DFT results

Cs2TlBi (Fm-3m)
functional: r2SCAN, of the electrons alone
birefringence Δn: 0.000
optical refractive index: 5.212

ZrV2O6F2 (P-3m1)
functional: r2SCAN+rVV10
remark: without LO-TO splitting
highest phonon wavenumber at q = 0 (without LO–TO splitting): 1029 cm⁻¹

CeMg2Si2-type BaPd2As2
functional: r²SCAN
flat-surface solar absorptance: 53 %
LSPR quality factor −ε′/ε″ (λ = 633 nm): 0.00
reflectivity at 633 nm: 38 %
luminous transmittance in daylight (10 nm film): 43 %
absolute reflectance anisotropy between polarizations at 633 nm: 5 points
intermediate-to-maximum principal plasma frequency ratio: 1

Tl2SeI2Br4 (I4/m)
functional: r2SCAN+rVV10
total (electronic + ionic) dielectric constant: 17.8